Within r2SCAN+rVV10, C11H16Cl3N3OV in P2_1 is found to have a volume of 10.5 Å³ per atom.
Within r2SCAN+rVV10, TlCdGeBr5 in C2/c is found to have a volume of 33.0 Å³ per atom.
O6 Pt1 Sr1 Y2 in P2_1/c was studied in r²SCAN, where its volume equals 13.8 Å³ per atom.
Within r²SCAN, Au1 Ge2 La1 Zn1 in I-4m2 is found to have a volume of 20.3 Å³ per atom.
Within r2SCAN+rVV10, Ca1 Cl4 Cs1 Li1 in P2_1/m is found to have a volume of 27.2 Å³ per atom.
Cu4 Sc2 Zn5 in Fmmm was studied in r²SCAN, where its volume equals 15.3 Å³ per atom.
Within r²SCAN, Ge4 Pd1 Rh3 Sr2 in P-4m2 is found to have a volume of 19.0 Å³ per atom.
AuV3O9 in C2/c was studied in r²SCAN, where its volume equals 16.5 Å³ per atom.
Cu1 Li1 O8 Pr4 in Cmmm was studied in r²SCAN, where its volume equals 12.7 Å³ per atom.
Within r²SCAN, In12 Mg7 Sn1 in R-3 is found to have a volume of 24.4 Å³ per atom.
Br6 In2 V1 in R3 was studied in r2SCAN+U+rVV10, where its volume equals 34.0 Å³ per atom.
Ce1 Cs1 Nb2 O7 in P4/mmm was studied in r2SCAN+U, where its volume equals 15.6 Å³ per atom.